monoclinic Ga2MgO2 (Cm, monoclinic) was studied in DFT-r2SCAN, where its density equals 5.22 g/cm³, its energy above competing phases equals 68 meV/atom, its cohesive energy equals 4.46 eV/atom and its states at Fermi level equals 0.09 per eV per atom.
MnPtAl2 (P4/mmm) was studied in DFT-r2SCAN, where its density equals 9.03 g/cm³, its energy above competing phases equals 123 meV/atom, its cohesive energy equals 4.68 eV/atom and its states at Fermi level equals 0.40 per eV per atom.
Within DFT-r2SCAN, monoclinic P2S4Se (C2/c, monoclinic) is found to have a density of 2.36 g/cm³, an energy above competing phases of 25 meV/atom and a cohesive energy of 3.19 eV/atom.
Within r2SCAN+rVV10, orthorhombic MnRh3Sb4 (Pbam, orthorhombic) is found to have a density of 9.02 g/cm³, an energy above competing phases of 58 meV/atom, a cohesive energy of 4.47 eV/atom and a states at Fermi level of 0.40 per eV per atom.
Within DFT-r2SCAN, orthorhombic Ca3Cu2Ru (Cmcm, orthorhombic) (nonmagnetic calculation) is found to have a density of 4.02 g/cm³, a cohesive energy of 3.40 eV/atom and a states at Fermi level of 0.565 per eV per atom.
Within r2SCAN+rVV10, monoclinic CoMnSe3 (C2/m, monoclinic) is found to have a density of 6.33 g/cm³, an energy above competing phases of 72 meV/atom, a cohesive energy of 3.83 eV/atom and a states at Fermi level of 0.29 per eV per atom.
triclinic BaGa3O5Sb (P1, triclinic) was studied in DFT-r2SCAN, where its density equals 5.62 g/cm³, its energy above competing phases equals 70 meV/atom, its cohesive energy equals 4.75 eV/atom and its states at Fermi level equals 0.08 per eV per atom.
trigonal cobalt(II) selenide (CoSe) (P-3m1, trigonal) was studied in r2SCAN+rVV10, where its density equals 5.54 g/cm³ and its cohesive energy equals 4.05 eV/atom. Measurements on CoSe (P63/mmc) find a cohesive energy of 721 kJ/mol (heats of formation). Measurements on CoSe (freboldite, P63/mmc) find a density of 7.7 g/cm³ (calculated from X-ray cell).